Calculated properties

DFT-r2SCAN predicts that K₄Na₄O₂I₃Cl (Amm2, orthorhombic) has a formation energy of -1.53 eV per atom. DFT-PBE gives H-lanthanum orthoborate a formation energy of -3.09 eV per atom. DFT (LDA) predicts that MgCd₂ZnTe₄ (I4̄, tetragonal) (remark: doubtful: it includes the strain energy of another functional's geometry) has a formation energy of -0.41 eV per atom. DFT-PBE gives cubic BAs (F-43m) a formation energy of 0.00 eV per atom. r2SCAN+D3(BJ) gives Ge₂ZrTiO₈ (C222, orthorhombic) a formation energy of -2.60 eV per atom. DFT-PBE gives VTaC₂ (R3̄m, rhombohedral) (remark: doubtful: it includes the strain energy of another functional's geometry) a formation energy of -0.51 eV per atom. PET-MAD-S 1.6+D3(BJ) (machine-learned potential) predicts that Al₂CS (P3m1, trigonal) has a formation energy of -0.63 eV per atom. MACE-MPA-0+D3(BJ) (machine-learned potential) predicts that NbOBrI (C2) has a formation energy of -1.67 eV per atom. DFT (LDA) gives GeSiO4 (P21/c) a formation energy of -2.51 eV per atom. DFT-r2SCAN gives IrPtGe₂ (Pmn2₁, orthorhombic) a formation energy of -0.46 eV per atom. MACE-MPA-0 (machine-learned potential) gives AlIn2Ga5As8 (Cm) a formation energy of -0.32 eV per atom. DFT-PBE gives V2TaNbO8 (Immm) a formation energy of -2.55 eV per atom. DFT-PBE gives güggenite (MgCu₂O₃) a formation energy of -1.22 eV per atom. DFT-PBE gives Sr₂CaMgC₄O₁₂ (Pm, monoclinic) a formation energy of -2.22 eV per atom. TPSS gives a sheet of Hf2ZrS2Se4 (Cm) (1 layer) (remark: doubtful: it includes the strain energy of another functional's geometry) a formation energy of -1.48 eV per atom. PET-OMat-S (machine-learned potential) gives TaTe2 (P63/mmc) (remark: doubtful: it includes the strain energy of another functional's geometry) a formation energy of -0.32 eV per atom.